First-principles data

Task: estimate the r2SCAN ΔSCF on r2SCAN+rVV10 geometries result for an F atom (bonded to Cl) of intact adsorbed ClF3 on clean m-HfO2(-111) (θ = 0.76 nm⁻²) (remark: its lab check passed, but had no case like this; at best metastable, as a reacted form is lower; less sure, as electrons probably drifted into a level that the hole pulls down).
Answer: F 1s binding energy (referenced to the vacuum level of the adsorbate-free surface, calibrated to one measured line) 689.56 eV